Simulation summary

Within r²SCAN, an isolated Te solute atom in B₃TaV [Cmcm, No. 63] is found to have a ΔH_sol(Te on V site) of 6.34 eV, a ΔH_sol(Te on V site) at saturation of 6.42 eV and a change in supercell volume on replacing one vanadium atom with tellurium of 11.0 Å3.

Within r²SCAN+rVV10, Rb3Cu8Se6 [C2/m] is found to have a theoretical density of 5.84 g/cm³, an energy above the convex hull of competing phases of 18 meV per atom, an E_coh of 3.60 eV/atom and a DOS at the Fermi level of 0.32 per eV per atom.

Within r²SCAN, against HSE06's band edges, a Cu interstitial defect (Cuᵢ) in Ag₂CClNO₄S [C2/c, No. 15] is found to have an EA − EV of 2.04 eV and a min(ET − EV, EC − ET) for the deepest defect level of 2.01 eV.

The (201) surface of Ta2CrB2 [P4/mbm] (no spin) was studied in r²SCAN+rVV10, where its vacuum work function equals 4.67 eV.

Within r²SCAN, Al₃Nb₂Pd [P6₃/mmc, No. 194] is found to have a calculated energy band gap of 0.00 eV.

Within r²SCAN, the (151) surface of Ge₂ScZn₂ [Cmcm, No. 63] is found to have a ΔE_H* (r2SCAN) of -0.108 eV, a DFT-r2SCAN CO adsorption energy of -0.93 eV and an E_ads(H) − E_ads(CO) (r²SCAN) of 0.83 eV.

MoO₇₂W₅Y₃₆ [P1̄, No. 2] was studied in r²SCAN, where its theoretical density equals 5.79 g/cm³, its energy above the convex hull of competing phases equals 0 meV per atom and its E_coh equals 7.11 eV/atom.

The (110) surface of Pt2Mo-type MoNi₂ was studied in r²SCAN (remark: on (110), N next to Mo, H to Mo and Ni), where its NH₃ dissociation barrier relative to the adsorbed molecule at the r2SCAN level equals 1.05 eV, its E_ads(dissociated NH₃, adjacent fragments, r2SCAN) equals -1.20 eV and its ETS(NH₃ dissociation, r²SCAN) equals -0.177 eV.

The (010) surface of AlCuPd₃ [Cmcm, No. 63] was studied in the study of adsorption in BEEF-vdW (on RPBE's structures), where its σ_BEEF-vdW(ΔE_ads(H)) equals 0.13 eV, its σ_BEEF-vdW(ΔE_ads(S)) equals 0.24 eV and its Bayesian error estimate (BEEF-vdW) for the difference in hydrogen and sulfur adsorption energies equals 0.16 eV.

Within r²SCAN+DMFT at 600 K with a fixed double counting, YCoGe [Pnma] (double counting: fixed, kelvin: 600) is found to have a magnetic-ion contribution to the states at the poorer edge of the DMFT gap (0 if there is no gap or a wide band sets it) of 0.00 %.

Within r²SCAN, AlAu₂BO₄ [I4̄, No. 82] is found to have a theoretical density of 9.28 g/cm³, an energy above the convex hull of competing phases of 366 meV per atom, an E_coh of 5.01 eV/atom and a DOS at the Fermi level of 0.10 per eV per atom.

Within r²SCAN, the (10-17) surface of ErTi2Fe9 [R-3m] is found to have a surface energy σ of 2.38 J m⁻².